[r2SCAN+U+rVV10] PbCu2O2 [C2/c]: total magnetic moment per atom = 0.00 μ_B/atom
[DFT-PBEsol] tantalum monoxide (TaO) [Pm-3m]: total magnetic moment per atom = 0.00 μ_B/atom
[r2SCAN+rVV10] zinc cyanamide (ZnCN2) [I-4m2]: total magnetic moment per atom = 0.00 μ_B/atom
[r2SCAN+U] Mn3Ga2O8 [C2/m] (remark: the magnetic order is undecided): total magnetic moment per atom = 0.85 μ_B/atom
[DFT (r2SCAN)] Nb2SbO6F [Imma]: total magnetic moment per atom = 0.00 μ_B/atom
[hybrid DFT (HSE06)] Cu2Ga2Se3S [C2]: total magnetic moment per atom = 0.00 μ_B/atom
[DFT (r2SCAN)] Sc3MgO [Pm-3m]: total magnetic moment per atom = 0.00 μ_B/atom
[r2SCAN+rVV10] CsSb5S8 [Cm]: total magnetic moment per atom = 0.00 μ_B/atom
[r2SCAN+rVV10] calcio-olivine (dicalcium silicate): total magnetic moment per atom = 0.00 μ_B/atom
[r2SCAN+rVV10] Cs2Mg3Te4 [Ibam]: total magnetic moment per atom = 0.00 μ_B/atom
[DFT (r2SCAN)] InAsSe [Pnma]: total magnetic moment per atom = 0.00 μ_B/atom
[r2SCAN+rVV10] CaSn2Sb2 [R-3m]: total magnetic moment per atom = 0.00 μ_B/atom